DFT results

| formula | space group | method | density [g/cm³] | energy above competing phases [meV/atom] | cohesive energy [eV/atom] |
|---|---|---|---|---|---|
| Cs2SiO2F2 | Pnma, #62 | DFT-r2SCAN | 4.05 | 94 | 4.78 |